First-principles data

m-Hf₀.₅Zr₀.₅O₂ (-111) slab in vacuum (P21/c, 6 cation layers), Hf and Zr in alternate planes, with 2 H2O taken up on each face, doped with 1 Ti for Hf per 44 Å² cell, dopants in the outermost cation layer at the face with the higher vacuum level before doping
functional: one-shot HSE06 on r2SCAN+rVV10 orbitals and geometries
remark: not checked against measurements; sensitive to the arrangement of H; the k-mesh can miss a band edge
IE on the side of the slab with the higher vacuum level before doping: 7.40 eV
vacuum level minus VBM at the face whose vacuum level was lower before doping: 7.24 eV
EA of the face with the higher vacuum level before doping: 2.29 eV
EA on the side with the lower vacuum level before dopant incorporation: 2.13 eV
theoretical energy gap (counting any surface states): 5.11 eV